| Compound | Space group | System | Method | Result |
|---|---|---|---|---|
| monoclinic ordered HgS0.5Se0.5(010) | Cm, No. 8 | film thickness 10.6 Å | HSE06 hybrid DFT | calculated E_gap 1.47 eV |
| orthorhombic CdHgZnTe3(010) | Imm2, No. 44 | film thickness 11.4 Å | HSE06@PBE | ionization energy 5.51 eV |